DFT results

## low-density non-crystalline InGaZnO4 (mass density 4.75 g/cm³), Ga atom (bonded to 5 O; 3.46 Å from the defect) at an O vacancy holding one H (charge -1; as H on metal; the missing O was bonded to 1 Ga and 3 Zn; nearest metals Ga at 1.7 Å, Zn at 1.8 Å, Zn at 2.1 Å, Ga at 3.7 Å and In at 3.7 Å)
HSE06 on r2SCAN geometries results
remark: such values missed their lab check; a learned potential made the glass; it may ionize in a larger cell; metals trap two of the electrons, and in HSE06 such forms are almost never as stable as charge +1
⁷¹Ga C_Q: -10.2 MHz

## fragmentation of adsorbed SiI3N(CH3)2 into N(CH3)2 and SiI3 adspecies on Si-terminated t-WSi2(112)
harmonic transition-state theory on r2SCAN+rVV10//rev-vdW-DF2 results
remark: the same calculation in rev-vdW-DF2 missed its lab check on barriers; only an estimate, as no saddle converged; further bonds break past the saddle
log10 of the forward rate coefficient in s⁻¹ at 200 °C: 8.5
log10 of the forward rate coefficient in s⁻¹ at 300 °C: 9.2
log10 of the forward rate coefficient in s⁻¹ at 400 °C: 9.6
log10 of the reverse rate constant in s⁻¹ at 300 °C, per site at unit coverages: -3.7
log10 of the reactive uptake coefficient per gas-surface collision at T = 300 °C: -0.1

## a-HfO2 with OH coverage of 6.7 nm⁻², surface O atom (bonded to O and 3 Hf; 4.6 Å below the adsorbate-free surface's top heavy atom; one of 2 alike) beside reacted XeF2 (split into Xe (with no bond to the surface) and 2 × F (on Hf)), surface concentration Γ = 0.84 nm⁻²
HSE06 ΔSCF on r2SCAN+rVV10 geometries results
remark: its lab check passed, but had no case like this; one small patch, and a learned potential made the glass; other products may be lower; less sure, as electrons probably drifted into a level that the hole pulls down
O 1s BE (vs. E_vac of the adsorbate-free surface, one-point calibration to experiment): 536.95 eV
XPS chemical shift of O 1s from the substrate component: 2.60 eV

## free-standing wz-ZnO(11-20) (bulk space group P6_3mc, thickness of 8 cation layers), pristine surface
LDA on r2SCAN+rVV10 geometries results
remark: not checked against measurements
γ_surf (mean of both faces): 1.2 J/m^2
energy relative to bulk wurtzite (P63mc): 277.0 meV per cation
magnitude of the vacuum potential step across the slab: 0.01 eV

## EtOH adsorbed on GaN(0001), with NH2 on three in four of the top Ga atoms and NH3 on the rest, coverage 0.95 per nm², intact
rev-vdW-DF2//r2SCAN+rVV10 results
remark: not checked against measurements; the slab has an unscreened polarization field
energy of adsorption, negative when adsorption is favorable: -0.40 eV

## dissociation of PtCl(CO) into Pt(CO) and Cl in the gas phase
CCSD(T)//ωB97X-D3(BJ) results
remark: not checked against measurements
bond dissociation energy at 0 K: 2.97 eV

## gaseous MoI4
PBE0-D3(BJ)//ωB97X-D3(BJ) results
remark: the singlet is spin-contaminated, so the true gap may be twice this
singlet–triplet splitting E(S) − E(T): 33.5 kJ/mol

## the gas-phase reaction Ge(NH2)2(NMe2)2 → Ge(NH2)(NMe2)2 + NH2
CCSD(T)//PBE0-D3(BJ) results
remark: not checked against measurements
BDE at 298 K: 367.1 kJ/mol

## F_O in amorphous In-Ga-Zn-O (In:Ga:Zn = 2:2:1), at an O site with original In–O bond lengths of 2.05, 2.13 and 2.16 Å, E_F at the CBM, referenced to ½F2 and ½O2
HSE06 (relaxed in HSE06) results
remark: a learned potential made the glass; not checked against measurements; one site in one model
defect formation energy, q = +1: -0.82 eV
defect formation energy, q = -1: -0.34 eV

## Ru(hfac) adsorbed on Ru(0001), hfac: hexafluoroacetylacetonate
RPBE//rev-vdW-DF2 results
remark: the same calculation in rev-vdW-DF2 missed its lab check
formation energy relative to Ru(s), H2O(g), CH4(g), HF(g) and H2(g): 12.73 eV

## amorphous In-Ga-Zn oxide (In:Ga:Zn = 2:1:2), O atom (bonded to 1 In, 1 Ga and 2 Zn at 1.86 to 2.19 Å), defect-free, quenched sample 3
HSE06 on r2SCAN geometries results
remark: such values missed their lab check; a learned potential made the glass
¹⁷O C_Q: 2.82 MHz

## H2S on Si(111) terminated by one Cl atom per surface Si atom, coverage 0.87 × 10¹⁴ cm⁻², molecular state
r2SCAN+rVV10 results
remark: not checked against measurements
energy of adsorption, negative when adsorption is favorable: -0.15 eV

## (0001) surface of β-Si3N4 terminated by NH2 (6.0 nm⁻²) and NH (6.0 nm⁻²), etch step (*N)SnF3 + HCl(g) → *NH + SnClF3(g) (HCl breaking the last Sn-N back bond; once the site has reacted with 2 HF; Sn in place of the reacting Si atom; the site also has a dative bond to *NH; the site also has a dative bond to *NH2), supercell cross-section 1.50 nm²
r2SCAN+rVV10 results
remark: not checked against measurements
initial-state adsorption energy E_ad (negative for binding): -0.58 eV
energy of the separated products relative to the separated reactants: 0.87 eV
energy of the adsorbed products relative to the separated reactants: -1.24 eV
desorption energy of the gas-phase product: 2.11 eV

## α-cristobalite SiO2(101) with 4.9 OCH3 per nm², aniline adsorbed, 1.63 nm² cell
transition-state theory on r2SCAN+rVV10 results
remark: not checked against measurements
Arrhenius activation energy for molecular desorption (250 °C): 0.52 eV
log10 of the pre-exponential for desorption of the adsorbed molecule without reaction, in s⁻¹, at 250 °C: 16.9
log10(k_des/s⁻¹) for molecular desorption at 150 °C: 10.6
log10(k_des/s⁻¹) for molecular desorption at 250 °C: 11.8
log10(k_des/s⁻¹) for molecular desorption at 350 °C: 12.6

## SiHMe3 adsorbed on bare β-Ga2O3(010), coverage 0.73 × 10¹⁴ cm⁻², molecular state
r2SCAN+rVV10 results
remark: not checked against measurements; the surface is metastable, as it has a lower form; at best metastable, as a reacted form is lower in r2SCAN+rVV10
energy of adsorption, negative when adsorption is favorable: -1.17 eV

## Ru2Al3 (I4/mmm, tetragonal), Al_i
r2SCAN + dilute-defect thermodynamics results
remark: not checked against measurements; a host atom left its site as it relaxed
E_f,eff (low T, stoichiometric composition): 5.35 eV

## amorphous MoO3 with an OH density of 4.1 nm⁻², as a model of native Mo oxide, reaction Hf(NMe2)4 → Hf(NMe2)3* + NMe2* (Hf(NMe2)4 = tetrakis(dimethylamido)hafnium) at a full inhibitor layer of acetic acid (bound by AcOH + OH* → C2H3O2* + H2O; 4.1 per nm²), simulation cell cross-section 1.46 nm²
rev-vdW-DF2//r2SCAN+rVV10 results
remark: not checked against measurements; a lower path may exist; from a constrained structure, not a true saddle; includes a rearrangement of the surface; one patch of a glass that a learned potential made; other bonds change too; the reference layer relaxed to a lower form
activation barrier from the adsorbed state: 0.26 eV

## V_O in a TaN(001)/a-Al2O3/TaN(001) stack, mixed Al/Ta site (3 Al, 1 Ta), 2.1 Å from the electrode's outermost plane at interface 2, 8.0×10¹³ cm⁻²
DFT (r2SCAN) results
remark: one site in one model; the defect moves or rebonds away from this site
change in the electrode's Bader electron count caused by the defect: 1.30
minimum Al–Ta separation across the vacancy: 2.79 Å

## bare cobalt(0001), MoO2Br2 adsorbed, at a gas pressure of 10 Pa, in a 0.84 nm² simulation cell
transition-state theory on rev-vdW-DF2//r2SCAN+rVV10 results
remark: this method missed its lab check on desorption; the adsorbed molecule has a nearly broken bond
base-10 logarithm of the equilibrium fractional coverage of the intact adsorbate at 250 °C, without reactions: 0.0

## clean α-Al2O3(0001), Si atom (in Br3Si; bonded to 3 Br, and to 3 O and Al of the surface) of reacted SiBr4 (split into Br3Si (on Al and O) and Br (on Al)), surface concentration Γ = 0.73 nm⁻²
r2SCAN ΔSCF on r2SCAN+rVV10 geometries results
remark: its lab check passed, but had no case like this; other products may be lower
Si 2p3/2 BE (vs. E_vac of the adsorbate-free surface, one-point calibration to experiment): 108.74 eV

## Rh self-diffusion along the Σ11 (113)[1-10] symmetric tilt grain boundary in fcc Rh
DFT (r2SCAN) results
remark: this method missed its lab check
activation energy for diffusion along [1-10] (including any defect formation energy): 2.32 eV
activation energy for diffusion along [33-2] (including any defect formation energy): 3.24 eV
activation energy in the easiest direction minus the bulk value: -1.38 eV

## gas-phase DEA reaction CCl2Br2 + e⁻ → CClBr2 + Cl⁻
B2GP-PLYP-D3(BJ)//ωB97X-D3(BJ) results
remark: not checked against measurements
thermodynamic threshold energy at 0 K: -0.68 eV

## gas-phase dissociative ionization e⁻ + BBr3(NCMe) → BBr2(NCMe) + Br⁺ + 2 e⁻, NCMe: acetonitrile
ωB97M-V//ωB97X-D3(BJ) results
remark: not checked against measurements
thermodynamic threshold energy at 0 K: 14.60 eV

## MoOCl3 on Si-terminated Mo3Si(110)
optB88-vdW//rev-vdW-DF2 results
remark: the same calculation in rev-vdW-DF2 missed its lab check
E_ad (negative = bound): -3.18 eV
formation energy taking Mo(s), HCl(g), H2O(g) and H2(g) as the reference states: -3.93 eV